Relaxed structures from a DFT study of Au on Si's site next to interstitial vanadium (V, which isn't a vacancy) in Si (Fd-3m)

They can include metastable forms and reference structures, such as a clean host or a free molecule. Learned potentials proposed many of the starting structures, and made any amorphous part.

A periodic cell (AuSi255V, charge +1, net moment 3 μB), relaxed in r2SCAN:
257
Lattice="-10.8885 10.8885 10.8885 10.8885 -10.8885 10.8885 10.8885 10.8885 -10.8885" pbc="T T T"
Si 10.892 8.166 -8.168
Si 8.211 10.894 -8.165
Si 6.892 9.476 -6.719
Si 8.226 8.107 -5.382
Si 5.447 10.894 -5.405
Si 14.968 4.097 -4.096
Si 6.792 6.782 -4.064
Si 12.251 6.808 -4.086
Si 9.547 9.539 -4.063
Si 6.816 12.266 -4.071
Si 4.094 14.999 -4.06
Si 5.445 2.715 -2.717
Si 16.33 2.74 -2.741
Si 2.723 5.443 -2.724
Si 8.172 5.434 -2.712
Si 13.611 5.449 -2.726
Si 5.443 8.165 -2.717
Si 10.899 8.163 -2.712
Si 2.724 10.89 -2.719
Si 8.165 10.887 -2.714
Si 5.442 13.615 -2.712
Si 2.715 16.347 -2.709
Si 4.083 1.357 -1.358
Si 9.532 1.358 -1.357
Si 14.977 1.39 -1.37
Si 1.363 4.083 -1.361
Si 6.804 4.077 -1.356
Si 12.242 4.093 -1.369
Si 4.081 6.803 -1.359
Si 9.526 6.808 -1.358
Si 1.361 9.528 -1.361
Si 6.802 9.526 -1.357
Si 9.526 12.247 -1.357
Si 4.082 12.25 -1.357
Si 1.359 14.972 -1.359
Si 0.003 0.002 0
Si 5.446 -0.001 0.001
Si 16.327 0.064 0.006
Si 2.725 2.723 -0.001
Si 8.168 2.719 0
Si 13.604 2.735 -0.013
Si 5.445 5.444 0
Si 10.887 5.448 0.001
Si 0.016 5.462 -0.006
Si 2.725 8.17 0
Si 8.165 8.167 0.003
Si 0.001 10.89 -0.001
Si 5.438 10.884 0.003
Si 2.72 13.612 0.003
Si 8.15 13.594 0.001
Si 17.77 1.448 1.307
Si 14.96 4.089 1.347
Si 1.365 1.361 1.36
Si 6.807 1.361 1.362
Si 12.257 1.372 1.353
Si -1.334 4.115 1.372
Si 4.084 4.083 1.361
Si 9.523 4.088 1.357
Si 1.369 6.814 1.364
Si 6.803 6.806 1.361
Si 12.247 6.809 1.36
Si -1.36 9.529 1.361
Si 4.081 9.526 1.364
Si 9.526 9.528 1.362
Si 1.361 12.248 1.361
Si 6.795 12.24 1.364
Si -1.36 14.966 1.359
Si 4.083 14.972 1.362
Si 1.362 17.691 1.358
Si 5.446 -2.72 2.72
Si 16.321 -2.724 2.739
Si 2.724 -0.004 2.716
Si 8.168 -0.002 2.718
Si 13.617 0.036 2.719
Si 0.011 2.727 2.719
Si 5.446 2.722 2.721
Si 10.883 2.727 2.717
Si 16.338 2.763 2.726
Si 2.726 5.447 2.721
Si 8.164 5.447 2.723
Si -2.72 5.457 2.721
Si 13.612 5.453 2.723
Si 0.002 8.17 2.722
Si 5.444 8.167 2.724
Si 10.886 8.168 2.725
Si -2.721 10.889 2.722
Si 2.722 10.889 2.724
Si 8.165 10.888 2.724
Si 0 13.608 2.722
Si 5.443 13.611 2.723
Si 2.722 16.333 2.722
V 16.391 -0.006 2.755
Si 4.083 -4.079 4.077
Si 14.987 -4.094 4.101
Si 1.365 -1.362 4.08
Si 6.807 -1.359 4.081
Si 12.279 -1.37 4.06
Si -1.348 1.378 4.095
Si 4.086 1.353 4.075
Si 9.531 1.358 4.076
Si 14.922 1.435 4.146
Si -4.07 4.098 4.097
Si 1.367 4.086 4.083
Si 6.806 4.084 4.083
Si 12.235 4.1 4.072
Si -1.36 6.812 4.084
Si 4.085 6.806 4.085
Si 9.521 6.81 4.084
Si 1.362 9.528 4.085
Si 6.804 9.529 4.085
Si 12.245 9.528 4.086
Si -1.358 12.247 4.084
Si 4.083 12.25 4.084
Si -4.083 14.962 4.085
Si 1.364 14.967 4.081
Si -1.346 17.673 4.07
Si 5.445 -5.436 5.436
Si 2.724 -2.721 5.442
Si 8.17 -2.721 5.437
Si 13.611 -2.732 5.44
Si 0.008 -0.002 5.443
Si 5.446 0 5.443
Si 10.899 -0.003 5.426
Si 2.722 2.708 5.43
Si 8.168 2.721 5.442
Si 0 5.444 5.439
Si 5.444 5.444 5.446
Si -5.445 5.457 5.446
Si 10.879 5.453 5.449
Si -2.735 8.17 5.431
Si 2.722 8.165 5.445
Si 8.158 8.168 5.449
Si -5.445 10.889 5.445
Si 0.003 10.888 5.447
Si 5.441 10.888 5.445
Si 10.882 10.889 5.449
Si -2.721 13.604 5.445
Si 2.722 13.609 5.445
Si 0.008 16.323 5.449
Si -2.716 2.73 5.451
Si 13.57 2.784 5.498
Si -5.445 16.31 5.455
Si 6.806 -4.077 6.798
Si 12.247 -4.088 6.805
Si 4.084 -1.36 6.803
Si 9.535 -1.363 6.795
Si 14.959 -1.375 6.806
Si 1.365 1.359 6.805
Si 6.808 1.361 6.804
Si 12.24 1.352 6.812
Si -1.355 4.089 6.811
Si 4.085 4.061 6.785
Si 9.523 4.084 6.805
Si -4.082 6.812 6.807
Si 1.359 6.802 6.801
Si 6.797 6.81 6.814
Si 12.246 6.811 6.808
Si -6.806 9.529 6.807
Si -1.38 9.53 6.786
Si 4.08 9.528 6.807
Si 9.517 9.527 6.812
Si -4.083 12.247 6.808
Si 1.367 12.247 6.811
Si 6.801 12.251 6.804
Si -6.808 14.958 6.815
Si -1.361 14.966 6.805
Si 2.714 5.409 8.135
Si -0.031 8.162 8.134
Si 8.173 -5.432 8.156
Si 5.446 -2.72 8.164
Si 10.892 -2.719 8.162
Si 2.725 -0.001 8.166
Si 8.172 0.001 8.16
Si -0.002 2.713 8.164
Si 5.445 2.722 8.166
Si 10.882 2.725 8.17
Si -2.726 5.445 8.166
Si 8.159 5.445 8.168
Si -5.445 8.17 8.168
Si 5.427 8.167 8.18
Si 10.881 8.17 8.17
Si -8.167 10.889 8.167
Si -2.721 10.888 8.167
Si 2.725 10.882 8.177
Si 8.148 10.889 8.175
Si 0.001 13.607 8.166
Si 6.796 -6.784 9.509
Si 4.082 -4.079 9.524
Si 9.53 -4.077 9.525
Si 1.365 -1.357 9.531
Si 6.808 -1.36 9.523
Si 4.085 1.36 9.527
Si 9.525 1.359 9.528
Si -4.083 4.086 9.533
Si 1.357 4.072 9.524
Si 6.801 4.087 9.533
Si -6.803 6.812 9.533
Si -1.364 6.802 9.525
Si 4.065 6.762 9.495
Si 9.521 6.804 9.528
Si -9.528 9.526 9.527
Si -4.081 9.528 9.529
Si 1.33 9.509 9.493
Si 6.779 9.531 9.556
Si 8.227 -8.095 10.845
Si 2.609 8.054 10.791
Si 5.445 -5.435 10.888
Si 2.722 -2.72 10.889
Si 8.169 -2.718 10.886
Si -0.001 -0.001 10.891
Si 5.447 0.001 10.886
Si 2.721 2.718 10.887
Si 8.163 2.721 10.888
Si -5.445 5.446 10.892
Si -0.036 5.403 10.883
Si 5.433 5.45 10.895
Si 10.883 5.445 10.89
Si -8.167 8.168 10.89
Si -2.721 8.164 10.887
Si 8.152 8.163 10.89
Si 0.008 10.879 10.885
Au 3.981 9.414 12.119
Si 6.805 -4.076 12.248
Si 4.08 -1.358 12.247
Si 6.806 1.36 12.25
Si 1.323 6.752 12.233
Si -6.803 9.526 12.247
Si -1.358 9.526 12.246
Si 9.529 9.514 12.235
Si 1.36 1.36 12.251
Si -1.384 4.058 12.251
Si 4.082 4.078 12.25
Si -4.081 6.806 12.251
Si 6.802 6.81 12.264
Si 5.439 -2.717 13.606
Si 2.72 0.001 13.613
Si 0 2.722 13.611
Si 5.443 2.718 13.61
Si -2.721 5.443 13.609
Si 2.727 5.447 13.605
Si 8.163 5.433 13.61
Si 0.009 8.16 13.594
Si 4.082 -4.076 14.972
Si 6.797 -1.357 14.964
Si -1.361 1.361 14.973
Si 4.083 1.359 14.973
Si -4.084 4.085 14.971
Si 1.367 4.085 14.97
Si -1.355 6.808 14.965
Si 2.719 -2.718 16.335
Si -2.723 2.722 16.331
Si 2.721 2.719 16.332
Si 0.001 5.444 16.327
Si 1.361 1.358 17.692
Si -1.361 4.084 17.689
Si 0.004 2.726 19.048
Si -1.353 1.353 20.405

A periodic cell (AuSi255V, charge +1, net moment 3 μB), relaxed in HSE06:
257
Lattice="-10.8781 10.8781 10.8781 10.8781 -10.8781 10.8781 10.8781 10.8781 -10.8781" pbc="T T T"
Si 8.202 10.892 -8.156
Si 6.888 9.471 -6.71
Si 8.216 8.083 -5.381
Si 5.442 10.891 -5.399
Si 14.955 4.091 -4.088
Si 6.78 6.771 -4.061
Si 12.238 6.802 -4.083
Si 9.531 9.529 -4.066
Si 6.809 12.26 -4.064
Si 4.09 14.996 -4.046
Si 16.315 2.734 -2.732
Si 8.163 5.426 -2.71
Si 13.597 5.444 -2.723
Si 5.437 8.158 -2.716
Si 10.883 8.155 -2.714
Si 2.721 10.881 -2.718
Si 8.153 10.875 -2.713
Si 5.434 13.606 -2.706
Si 2.711 16.339 -2.699
Si 4.079 1.356 -1.357
Si 9.527 1.354 -1.353
Si 14.957 1.386 -1.362
Si 1.362 4.08 -1.36
Si 6.797 4.071 -1.354
Si 12.229 4.091 -1.368
Si 4.077 6.796 -1.359
Si 9.514 6.801 -1.358
Si 1.361 9.518 -1.361
Si 6.794 9.516 -1.355
Si 4.077 12.239 -1.355
Si 9.515 12.233 -1.357
Si 1.357 14.958 -1.357
Si 1.358 20.395 -1.358
Si 0.002 0.003 0.002
Si 5.441 -0.001 0.001
Si 16.338 0.087 0.012
Si 2.722 2.721 -0.001
Si 8.162 2.714 0.002
Si 13.589 2.735 -0.011
Si 5.44 5.438 0
Si 10.875 5.444 0
Si 0.023 5.464 -0.007
Si 2.725 8.164 -0.001
Si 8.156 8.158 0.003
Si 0.002 10.878 -0.001
Si 5.431 10.873 0.003
Si 10.875 10.875 0.002
Si 2.717 13.599 0.004
Si 8.139 13.577 0.001
Si 17.759 1.463 1.297
Si 14.944 4.089 1.346
Si 1.364 1.36 1.358
Si 6.801 1.359 1.361
Si 12.24 1.378 1.353
Si -1.323 4.123 1.371
Si 4.081 4.079 1.36
Si 9.511 4.088 1.357
Si 1.372 6.811 1.363
Si 6.795 6.8 1.361
Si 12.234 6.804 1.359
Si -1.357 9.519 1.36
Si 4.077 9.518 1.364
Si 9.515 9.518 1.362
Si 1.361 12.235 1.361
Si 6.787 12.226 1.364
Si -1.358 14.947 1.356
Si 4.079 14.957 1.362
Si 1.36 17.673 1.358
Si 5.441 -2.718 2.718
Si 2.722 -0.004 2.713
Si 8.161 -0.003 2.716
Si 13.606 0.069 2.735
Si 0.013 2.729 2.716
Si 5.441 2.719 2.719
Si 10.87 2.729 2.716
Si 16.321 2.761 2.723
Si 2.725 5.442 2.719
Si 8.154 5.443 2.722
Si 13.597 5.45 2.721
Si -2.718 5.454 2.719
Si 0.003 8.162 2.72
Si 5.438 8.16 2.723
Si 10.874 8.16 2.723
Si -2.717 10.877 2.72
Si 2.719 10.878 2.723
Si 8.156 10.876 2.723
Si 0.001 13.593 2.721
Si 5.437 13.597 2.723
Si 2.719 16.316 2.722
Si 0.003 19.036 2.718
V 16.368 -0.029 2.761
Si 12.27 -1.368 4.048
Si 4.08 -4.077 4.075
Si 1.363 -1.362 4.075
Si 6.802 -1.359 4.077
Si 4.083 1.35 4.069
Si -1.344 1.382 4.091
Si 9.521 1.359 4.073
Si -4.066 4.094 4.093
Si 1.367 4.082 4.08
Si 6.799 4.08 4.08
Si 12.221 4.1 4.071
Si -1.359 6.806 4.081
Si 4.081 6.799 4.083
Si 9.51 6.805 4.083
Si 1.361 9.518 4.084
Si 6.796 9.519 4.084
Si 12.232 9.519 4.084
Si -1.356 12.234 4.082
Si 4.079 12.237 4.083
Si 9.516 12.236 4.082
Si -4.08 14.943 4.08
Si 1.364 14.949 4.079
Si -1.343 17.65 4.061
Si 14.896 1.455 4.152
Si 5.44 -5.433 5.433
Si 2.722 -2.72 5.437
Si 8.164 -2.719 5.431
Si 13.598 -2.728 5.43
Si 0.007 -0.003 5.435
Si 5.442 -0.002 5.437
Si 10.893 -0.003 5.416
Si -2.713 2.73 5.447
Si 2.72 2.701 5.422
Si 8.16 2.718 5.438
Si 0 5.439 5.434
Si 5.438 5.437 5.443
Si -5.44 5.454 5.441
Si 10.867 5.45 5.445
Si -2.73 8.162 5.429
Si 2.719 8.156 5.442
Si 8.149 8.16 5.447
Si -5.44 10.877 5.442
Si 0.004 10.877 5.444
Si 5.435 10.876 5.443
Si 10.869 10.877 5.447
Si -2.718 13.589 5.441
Si 2.72 13.592 5.444
Si 8.157 13.596 5.44
Si -5.442 16.295 5.441
Si 0.009 16.304 5.443
Si 13.556 2.8 5.507
Si 6.801 -4.073 6.791
Si 12.237 -4.083 6.796
Si 4.081 -1.36 6.796
Si 9.529 -1.36 6.785
Si 14.944 -1.372 6.797
Si 1.362 1.355 6.797
Si 6.801 1.358 6.797
Si 12.229 1.353 6.804
Si 4.081 4.05 6.775
Si -1.354 4.086 6.806
Si 9.514 4.08 6.799
Si -4.078 6.806 6.801
Si 1.357 6.793 6.796
Si 6.789 6.803 6.81
Si 12.233 6.806 6.803
Si -6.8 9.519 6.802
Si -1.376 9.519 6.784
Si 4.076 9.517 6.804
Si 9.504 9.519 6.81
Si -4.078 12.234 6.803
Si 1.367 12.231 6.81
Si 6.793 12.238 6.801
Si -6.803 14.945 6.804
Si -1.36 14.95 6.799
Si 8.165 -5.427 8.148
Si 8.166 -0.001 8.15
Si 2.711 5.391 8.121
Si -0.027 8.152 8.133
Si 13.599 -5.44 8.155
Si 5.442 -2.718 8.155
Si 10.882 -2.716 8.152
Si 2.721 -0.003 8.157
Si -0.004 2.707 8.155
Si 5.439 2.716 8.157
Si 10.872 2.722 8.162
Si -2.725 5.439 8.159
Si 8.151 5.438 8.162
Si -5.44 8.162 8.162
Si 5.418 8.154 8.175
Si 10.869 8.162 8.164
Si -8.16 10.878 8.162
Si -2.716 10.877 8.162
Si 2.722 10.865 8.176
Si 8.135 10.877 8.174
Si -5.439 13.592 8.162
Si 0.001 13.593 8.16
Si 6.791 -6.776 9.502
Si 4.077 -4.074 9.515
Si 9.522 -4.072 9.515
Si 1.36 -1.357 9.52
Si 6.803 -1.359 9.513
Si 4.08 1.357 9.517
Si 9.518 1.356 9.518
Si -4.08 4.082 9.526
Si 1.353 4.062 9.513
Si 6.797 4.077 9.523
Si 4.059 6.737 9.477
Si -6.796 6.809 9.53
Si -1.364 6.793 9.517
Si 9.512 6.797 9.519
Si -4.076 9.518 9.52
Si 1.336 9.49 9.496
Si 6.767 9.517 9.552
Si 8.233 -8.072 10.837
Si 2.607 8.005 10.781
Si 5.44 -5.428 10.878
Si 2.718 -2.718 10.877
Si 8.162 -2.715 10.875
Si 5.441 -0.001 10.875
Si 2.716 2.711 10.876
Si 8.157 2.714 10.876
Si -5.44 5.441 10.884
Si -0.044 5.386 10.871
Si 5.428 5.434 10.879
Si 10.872 5.438 10.88
Si -8.16 8.163 10.883
Si -2.718 8.155 10.878
Si 8.145 8.154 10.88
Si 0.013 10.864 10.878
Au 3.944 9.424 12.079
Si 6.798 -4.07 12.236
Si 4.075 -1.357 12.235
Si 1.357 1.356 12.239
Si 6.8 1.355 12.238
Si -1.388 4.047 12.24
Si 4.077 4.068 12.238
Si 1.309 6.728 12.221
Si -4.077 6.799 12.24
Si 6.798 6.794 12.246
Si -6.796 9.517 12.236
Si -1.357 9.516 12.236
Si 9.517 9.506 12.225
Si 5.434 -2.714 13.593
Si 2.715 -0.002 13.6
Si -0.002 2.715 13.599
Si 5.437 2.71 13.596
Si -2.719 5.436 13.597
Si 2.719 5.432 13.589
Si 8.155 5.421 13.596
Si 0.011 8.15 13.578
Si 5.409 8.147 13.579
Si 4.077 -4.07 14.958
Si 6.792 -1.357 14.951
Si 4.078 1.355 14.959
Si -4.08 4.08 14.959
Si 1.363 4.075 14.957
Si -1.352 6.801 14.951
Si 4.086 6.788 14.964
Si 2.715 -2.715 16.321
Si 2.717 2.713 16.317
Si 0.002 5.438 16.311
Si 1.359 1.355 17.677
Si -1.36 4.08 17.674
Si 0.003 2.722 19.031
Si -1.354 1.354 20.388

A periodic cell (AuSi255V, charge +1, net moment 1 μB), relaxed in HSE06:
257
Lattice="-10.8781 10.8781 10.8781 10.8781 -10.8781 10.8781 10.8781 10.8781 -10.8781" pbc="T T T"
Si 8.164 10.878 -8.158
Si 6.809 9.516 -6.797
Si 12.225 9.517 -6.797
Si 8.161 8.153 -5.433
Si 13.581 8.157 -5.437
Si 5.456 10.877 -5.435
Si 10.871 10.877 -5.434
Si 9.514 4.071 -4.07
Si 6.805 6.792 -4.072
Si 12.226 6.798 -4.079
Si 4.109 9.527 -4.055
Si 9.516 9.515 -4.072
Si 6.806 12.243 -4.072
Si 4.095 14.969 -4.068
Si 5.432 2.715 -2.713
Si 10.87 2.707 -2.707
Si 2.72 5.432 -2.712
Si 8.156 5.427 -2.707
Si 13.598 5.446 -2.726
Si 5.453 8.15 -2.704
Si 10.872 8.153 -2.711
Si 2.742 10.876 -2.696
Si 8.16 10.877 -2.713
Si 5.447 13.601 -2.711
Si 2.719 16.319 -2.718
Si 12.226 4.092 -1.372
Si 4.077 6.797 -1.355
Si 9.514 6.79 -1.351
Si 1.361 14.955 -1.361
Si 4.073 17.681 -1.355
Si 9.497 1.361 -1.333
Si 6.793 4.068 -1.348
Si 6.805 9.518 -1.349
Si 12.224 9.517 -1.349
Si 4.094 12.242 -1.345
Si 13.668 2.778 -0.058
Si 2.703 2.721 -0.001
Si 8.111 2.679 0.041
Si 5.432 5.433 0.005
Si 10.87 5.427 0.013
Si 2.715 8.159 0
Si 8.16 8.153 0.008
Si 13.593 8.158 0.001
Si 0 10.88 -0.001
Si 5.446 10.877 0.01
Si 10.871 10.879 0.009
Si 2.72 13.597 0.002
Si 2.695 19.032 -0.005
Si 12.335 1.425 1.296
Si 6.688 1.343 1.377
Si 1.347 1.361 1.359
Si 17.687 1.362 1.358
Si 4.045 4.097 1.359
Si 9.497 4.053 1.359
Si 14.987 4.103 1.369
Si 1.346 6.81 1.359
Si 6.795 6.793 1.36
Si 12.235 6.796 1.361
Si 4.077 9.517 1.36
Si 9.516 9.517 1.365
Si 1.359 12.237 1.36
Si 6.799 12.241 1.367
Si 4.074 14.959 1.364
Si 1.346 17.669 1.358
Si 2.699 0 2.72
Au 8.156 0 2.72
V 10.906 0 2.72
Si 13.655 0 2.72
Si -0.007 2.725 2.719
Si 5.383 2.731 2.717
Si 16.334 2.724 2.719
Si 10.924 2.762 2.726
Si -2.718 5.446 2.719
Si 8.158 5.433 2.72
Si 2.697 5.453 2.72
Si 13.62 5.462 2.718
Si -0.007 8.167 2.721
Si 5.436 8.155 2.719
Si 10.878 8.158 2.721
Si -2.72 10.878 2.72
Si 2.719 10.878 2.72
Si 8.158 10.878 2.72
Si -0.007 13.589 2.719
Si 5.436 13.602 2.721
Si -2.718 16.311 2.721
Si 2.697 16.304 2.719
Si -0.007 19.032 2.721
Si 9.498 -4.053 4.081
Si 12.335 -1.424 4.144
Si 6.688 -1.343 4.063
Si -1.36 1.362 4.082
Si 4.044 1.367 4.086
Si 9.553 1.429 4.149
Si 14.98 1.375 4.095
Si -4.072 4.087 4.085
Si 1.346 4.087 4.082
Si 6.777 4.076 4.056
Si 12.287 4.101 4.087
Si -1.363 6.806 4.082
Si 4.074 6.797 4.076
Si 9.518 6.795 4.076
Si -4.079 9.525 4.083
Si 1.36 9.519 4.08
Si 6.799 9.515 4.073
Si -1.362 12.233 4.081
Si 4.077 12.239 4.08
Si -4.073 14.947 4.08
Si 1.346 14.947 4.081
Si -1.363 17.67 4.083
Si 4.045 17.66 4.081
Si 5.432 -5.433 5.435
Si 10.87 -5.427 5.427
Si 8.111 -2.679 5.399
Si -2.717 2.723 5.443
Si 2.695 2.725 5.445
Si -5.431 5.447 5.443
Si -0.007 5.447 5.443
Si 5.433 5.435 5.436
Si 10.882 5.437 5.431
Si -2.721 8.165 5.443
Si 2.72 8.159 5.438
Si 8.157 8.155 5.434
Si -5.442 10.88 5.443
Si 0 10.877 5.441
Si 5.446 10.88 5.429
Si 10.871 10.878 5.431
Si -2.718 13.59 5.445
Si 2.715 13.597 5.44
Si -5.425 16.302 5.448
Si -0.006 16.309 5.445
Si 13.668 -2.778 5.498
Si 5.383 -0.003 5.45
Si 10.924 0.007 5.482
Si 8.116 2.741 5.461
Si 13.622 2.73 5.45
Si 9.514 -6.79 6.791
Si 6.793 -4.068 6.788
Si 12.226 -4.092 6.812
Si 4.045 -1.361 6.817
Si 9.497 -1.361 6.773
Si 6.777 1.336 6.796
Si 1.346 1.362 6.807
Si 12.287 1.367 6.821
Si -1.36 4.084 6.804
Si 4.072 4.075 6.795
Si 9.529 4.079 6.798
Si -4.077 6.808 6.806
Si 1.361 6.801 6.801
Si 6.801 6.792 6.79
Si 12.239 6.797 6.797
Si -1.36 9.522 6.803
Si 4.094 9.514 6.784
Si 9.515 9.516 6.792
Si -4.083 12.238 6.805
Si 1.357 12.237 6.802
Si 6.805 12.238 6.789
Si -6.801 14.953 6.801
Si 4.077 14.959 6.795
Si 8.156 -5.427 8.147
Si 10.87 -2.707 8.147
Si 2.742 10.88 8.136
Si 5.453 13.607 8.144
Si 5.432 -2.715 8.153
Si 2.697 0.001 8.173
Si 8.158 0 8.153
Si -0.007 2.723 8.167
Si 5.433 2.717 8.155
Si 10.882 2.711 8.157
Si -2.721 5.443 8.163
Si 2.719 5.438 8.157
Si 8.157 5.435 8.155
Si -5.445 8.162 8.163
Si 0.004 8.167 8.161
Si 5.447 8.155 8.151
Si 10.871 8.155 8.151
Si -2.72 10.878 8.165
Si 8.16 10.879 8.152
Si 6.805 -6.792 9.512
Si 12.226 -6.798 9.518
Si 4.077 -4.075 9.517
Si 9.514 -4.071 9.51
Si 6.795 -1.36 9.513
Si 12.235 -1.358 9.516
Si -1.363 1.362 9.526
Si 4.074 1.356 9.517
Si 9.518 1.356 9.515
Si -4.077 4.086 9.528
Si 1.361 4.081 9.521
Si 6.801 4.07 9.512
Si -1.349 6.8 9.52
Si 4.095 6.788 9.508
Si 9.518 6.794 9.514
Si -4.101 9.542 9.522
Si 1.409 9.511 9.497
Si 6.806 9.514 9.511
Si 12.224 9.517 9.511
Si -6.834 12.239 9.501
Si 4.109 12.229 9.495
Si 0.046 10.872 10.836
Si 8.161 -8.153 10.873
Si 5.453 -5.424 10.87
Si 10.872 -5.431 10.873
Si 8.16 -2.712 10.873
Si 5.436 -0.001 10.875
Si -2.721 2.723 10.884
Si 2.72 2.718 10.879
Si 8.157 2.714 10.875
Si -5.445 5.443 10.882
Si 0.004 5.441 10.887
Si 5.447 5.431 10.875
Si 10.871 5.431 10.875
Si -2.762 8.137 10.857
Si 2.743 8.148 10.868
Si 8.161 8.155 10.875
Si -5.495 10.881 10.868
Si 5.456 10.879 10.874
Si 10.871 10.879 10.873
Si 9.516 -6.792 12.235
Si 6.805 -4.069 12.238
Si 4.077 -1.36 12.237
Si 9.516 -1.355 12.237
Si 1.359 1.36 12.239
Si 6.799 1.353 12.235
Si -1.36 4.083 12.242
Si 4.094 4.064 12.234
Si 9.515 4.072 12.236
Si 1.409 6.777 12.231
Si 6.806 6.791 12.233
Si -1.326 9.45 12.169
Si -6.834 9.512 12.232
Si 4.101 9.503 12.223
Si 9.518 9.516 12.236
Si -4.101 6.802 12.262
Si 5.446 -2.709 13.597
Si 2.719 0 13.598
Si 0 2.721 13.597
Si 5.446 2.709 13.6
Si -2.72 5.445 13.598
Si 2.742 5.416 13.6
Si -5.495 8.148 13.601
Si 0.046 8.116 13.592
Si 5.456 8.154 13.599
Si 4.109 6.775 14.949
Si 4.094 -4.064 14.962
Si 1.36 -1.36 14.957
Si -1.362 1.362 14.953
Si 4.077 1.36 14.959
Si -4.083 4.085 14.958
Si 1.357 4.082 14.957
Si 2.72 -2.718 16.317
Si -2.718 2.725 16.31
Si 2.715 2.72 16.317
Si 4.074 -1.356 17.679
Si 1.346 1.361 17.666
Si 2.697 -0.001 19.023
Si -0.006 2.725 19.029
Si -1.363 1.363 20.39
